{"compound": "LiCrS2", "space_group": "P-3m1", "method": "DFT-PBEsol", "remark": "not the ground state", "C44 [GPa]": 35.90, "maximum local spin moment [μ_B]": 2.849, "Hill-averaged Poisson ratio": 0.235, "polycrystalline P-wave velocity [km/s]": 6.162, "transverse wave speed cT in a polycrystalline solid [km/s]": 3.627, "Debye temperature from elastic constants [K]": 483.0, "observed": "ordered moment 2.26 μB (for Cr, powder neutron diffraction)"}
{"compound": "InGaScSb3", "space_group": "I4mm", "method": "MACE-MPA-0 (machine-learned potential)", "C44 [GPa]": 15.40, "Hill-averaged Poisson ratio": 0.288, "polycrystalline P-wave velocity [km/s]": 3.521, "transverse wave speed cT in a polycrystalline solid [km/s]": 1.922, "Debye temperature from elastic constants [K]": 211.4}
{"compound": "BaCaTiO4", "space_group": "I4mm", "method": "rigid-ion Morse (force field)", "C44 [GPa]": 26.30, "Hill-averaged Poisson ratio": 0.317, "polycrystalline P-wave velocity [km/s]": 5.808, "transverse wave speed cT in a polycrystalline solid [km/s]": 3.005, "Debye temperature from elastic constants [K]": 415.9}
{"compound": "magnesium tin nitride", "space_group": "R3m", "method": "DFT-PBEsol", "C44 [GPa]": 43.83, "Hill-averaged Poisson ratio": 0.306, "polycrystalline P-wave velocity [km/s]": 6.212, "transverse wave speed cT in a polycrystalline solid [km/s]": 3.281, "Debye temperature from elastic constants [K]": 452.4}
{"compound": "AgCu3O2", "space_group": "R-3m", "method": "MACE-MPA-0+D3(BJ) (machine-learned potential)", "C44 [GPa]": 1.15, "Hill-averaged Poisson ratio": 0.470, "polycrystalline P-wave velocity [km/s]": 3.869, "transverse wave speed cT in a polycrystalline solid [km/s]": 0.915, "Debye temperature from elastic constants [K]": 129.3}
{"compound": "Sr2GaSbO6", "space_group": "P4/mmm", "method": "MACE-MPA-0 (machine-learned potential)", "C44 [GPa]": 82.86, "Hill-averaged Poisson ratio": 0.242, "polycrystalline P-wave velocity [km/s]": 6.509, "transverse wave speed cT in a polycrystalline solid [km/s]": 3.797, "Debye temperature from elastic constants [K]": 534.8}
{"compound": "TiNiCoAl", "space_group": "P4mm", "method": "MACE-MPA-0 (machine-learned potential)", "C44 [GPa]": 91.14, "Hill-averaged Poisson ratio": 0.330}
{"compound": "δ-TaN", "space_group": "Fm-3m", "method": "DFT (LDA)", "C44 [GPa]": 69.82, "Hill-averaged Poisson ratio": 0.335, "polycrystalline P-wave velocity [km/s]": 5.977, "transverse wave speed cT in a polycrystalline solid [km/s]": 2.980, "Debye temperature from elastic constants [K]": 458.4}